Computed values

* α-quartz SiO$_{2}$: PET-OMat-S+D3(BJ) (machine-learned potential) direction-averaged lattice contribution to the thermal conductivity at 300 K 7.313 W m⁻¹ K⁻¹, lattice contribution to the thermal conductivity normal to the c axis at 300 K 5.406 W m⁻¹ K⁻¹, κ$_{L}$ along the c axis at 300 K 11.13 W m⁻¹ K⁻¹, orientation-averaged phonon thermal conductivity at 300 K for isotopically pure material 7.331 W m⁻¹ K⁻¹; vs experimental value: thermal conductivity 7.69 W/(m K) (quartz), thermal conductivity 6.5 W/(m K) (low quartz, single crystal, in the basal plane, 298 K), thermal conductivity 11.1 W/(m K) (quartz, single crystal, along c, 311 K, natural mineral)
* Sb2S2Se in Pnnm: PBEsol volume 26.3 A^3/atom
* Ca$_{4}$Rh$_{2}$NiPdZn$_{2}$ in Cm: AM05 (remark: doubtful: it includes the strain energy of another functional's geometry) formation energy from the elements -0.39 eV atom⁻¹
* Cs$_{3}$GaF$_{6}$ in P$\bar{1}$: PBEsol static dielectric constant κ 8.7
* Cd2Zn2SeTe3 in P-4m2: r2SCAN formation energy from the elements -0.59 eV atom⁻¹
* ordered Ga$_{0.2}$Al$_{0.8}$As in I$\bar{4}$: GFN1-xTB (tight binding) Debye temperature from elastic constants 309.6 K
* ZnCdN$_{4}$F$_{4}$ in C2/m: r2SCAN+D3(BJ) (remark: doubtful) orientationally averaged effective hole mass (harmonic average) 3.624 m_e
* AlB$_{5}$N$_{6}$ in P3m1, pressure: 5 GPa: r2SCAN calculated electronic band gap 3.92 eV
* Ba$_{2}$Rh$_{2}$Si in R$\bar{3}$m, with the lattice vectors of Ba$_{2}$Rh$_{2}$Ga: HSE06 calculated electronic band gap 0.00 eV
* V$_{2}$TaSi$_{2}$ in P4/mbm: PBEsol K$_{0}$ 206 GPa
* rhombohedral Bi$_{2}$Te$_{3}$ in R$\bar{3}$m, -3% axial strain in the [11$\bar{2}$0] direction: r2SCAN+rVV10 elastic strain energy 5.267 meV/atom, uniaxial normal stress (compression negative) -1.628 GPa
* ZrSiO$_{4}$ in F$\bar{4}$3m: LDA formation energy from the elements -3.25 eV atom⁻¹; vs experimental value: ZrSiO4 (phase not stated): formation enthalpy -2033.4 kJ/mol, or -3.5125 eV/atom (298 K)
* MgRhZnGa in F$\bar{4}$3m: PET-OMAD-S (machine-learned potential) lowest zone-center optical phonon frequency (negative if imaginary) 102.7 cm^-1
* SrCaMg3Ga in R3m: PET-OMat-S (machine-learned potential) volume 27.6 A^3/atom
* Pb$_{3}$CdTe$_{4}$ in P4/mmm: GFN1-xTB (tight binding) volume 29.9 A^3/atom
* KGeP in P6$_{3}$mc: PET-OMAD-S (machine-learned potential) K$_{0}$ 38 GPa
* Mn2CoGe in F-43m, +1.5% uniaxial strain along [001]: r2SCAN volume 13.2 A^3/atom
* Co2Al2PbSi in Imma: HSE06 density of states N(E) averaged over approximately E$_{F}$ ± 0.4 eV 0.229 states/eV per atom, electron spin polarization in an energy window around E$_{F}$ 9.39 %, highest spin magnetic moment among all atomic sites 0.880 μ_B
* ScAsO$_{4}$ in P2/c: vdW-DF calculated direct gap E$_{g}$,dir 3.106 eV
* Ti$_{6}$O in P$\bar{3}$1m: WC density of states N(E) averaged over approximately E$_{F}$ ± 0.2 eV 0.780 states/eV per atom
* CsKIn$_{2}$O$_{2}$ in Cm: HSE06 lowest zone-center optical phonon frequency (negative if imaginary) 49.79 cm^-1
* Hf$_{5}$BN$_{4}$ in I4/m, pressure: 3 GPa: PBEsol (remark: without LO-TO splitting) ω$_{max}$(Γ) 690 cm^-1
* In5PAs4 in I-4m2: PBEsol (remark: without LO-TO splitting) ω$_{max}$(Γ) 300 cm^-1
* Al$_{3}$BSb$_{4}$ in Pmm2: SCAN calculated electronic band gap 0.41 eV